DFT results

We ran r2SCAN meta-GGA on ordered SrAg2Sb0.5As1.5 [P-4m2, tetragonal] and found that its reflectance (450 nm) is 37 %, its reflectance (550 nm) is 34 %, its reflectance (633 nm) is 34 % and its reflectance (650 nm) is 35 %.
We ran r2SCAN meta-GGA on RhZn7 [Fm-3m, cubic] and found that its reflectance (450 nm) is 56 %, its reflectance (550 nm) is 60 %, its reflectance (633 nm) is 60 % and its reflectance (650 nm) is 61 %.
When Sr2RhGa3 [P63/mmc] is calculated with r2SCAN meta-GGA, the reflectance (450 nm) is 48 %, the reflectance (550 nm) is 49 %, the reflectance (633 nm) is 51 % and the reflectance (650 nm) is 52 %.
We ran r2SCAN meta-GGA on SrPdGa3 [I4mm, tetragonal] and found that its reflectance (450 nm) is 59 %, its reflectance (550 nm) is 70 %, its reflectance (633 nm) is 76 % and its reflectance (650 nm) is 76 %.
We ran r2SCAN meta-GGA on SrCo4Si6 [I-42m, tetragonal] and found that its reflectance (450 nm) is 51 %, its reflectance (550 nm) is 49 %, its reflectance (633 nm) is 48 % and its reflectance (650 nm) is 48 %.
When Y3PdAu2In3 [P-62m, hexagonal] is calculated with r2SCAN meta-GGA, the reflectance (450 nm) is 48 %, the reflectance (550 nm) is 54 %, the reflectance (633 nm) is 53 % and the reflectance (650 nm) is 54 %.
We ran r2SCAN meta-GGA on Zr3Au4Ge2 [P-62m, hexagonal] and found that its reflectance (450 nm) is 53 %, its reflectance (550 nm) is 51 %, its reflectance (633 nm) is 48 % and its reflectance (650 nm) is 48 %.
We ran r2SCAN meta-GGA on PdZr6N4 [Cmcm] and found that its reflectance (450 nm) is 48 %, its reflectance (550 nm) is 58 %, its reflectance (633 nm) is 61 % and its reflectance (650 nm) is 62 %.